DFT results

pristine molybdenum (110) substrate, S atom (in CH3OS; bonded to O and C, and to 2 Mo of the surface) of reacted MeSO3H (split into CH3OS (on Mo), O (on Mo) and OH (on Mo)), coverage 0.89 per nm² by RPBE ΔSCF on r²SCAN+rVV10 geometries (remark: its lab check passed, but had no case like this; other products may be lower) => core-level S 2p3/2 binding energy (from the Fermi level, calibrated to one measured line) 164.35 eV
0.25 ML O(hcp)/Ru(0001)-(2×2), S atom (in F3S; bonded to 3 F, and to Ru of the surface) of reacted SF4 (split into F3S (on Ru) and F (on Ru)), coverage 0.99 per nm² by RPBE ΔSCF on r²SCAN+rVV10 geometries (remark: its lab check passed, but had no case like this; other products may be lower) => core-level S 2p3/2 binding energy (from the Fermi level, calibrated to one measured line) 166.98 eV
pristine iridium (111) substrate, S atom (in F3S; bonded to 3 F, and to 3 Ir of the surface) of reacted SF4 (split into F3S (on Ir) and F (on Ir)), coverage 0.98 per nm² by r²SCAN ΔSCF on r²SCAN+rVV10 geometries (remark: its lab check passed, but had no case like this; other products may be lower) => core-level S 2p3/2 binding energy (from the Fermi level, calibrated to one measured line) 166.12 eV
clean α-Al<sub>2</sub>O<sub>3</sub>(0001), S atom (bonded to 2 H, and to Al of the surface; donating an H bond to O) of intact adsorbed H2S, coverage 0.73 per nm² by r²SCAN ΔSCF on r²SCAN+rVV10 geometries (remark: its lab check passed, but had no case like this; at best metastable, as a reacted form is lower) => core-level S 2p3/2 binding energy (from the vacuum level of the adsorbate-free surface, calibrated to one measured line) 170.00 eV
dried amorphous SiO2, with strained, exposed Si and 1.4 free OH per nm², S atom (bonded to H and C, and to Si of the surface) of intact adsorbed HexSH, coverage 0.69 per nm² by PBEsol ΔSCF on r²SCAN+rVV10 geometries (remark: its lab check passed, but had no case like this; one small patch, and a learned potential made the glass; the surface is metastable, as it has a lower form) => core-level S 2p3/2 binding energy (from the vacuum level of the adsorbate-free surface, calibrated to one measured line) 170.70 eV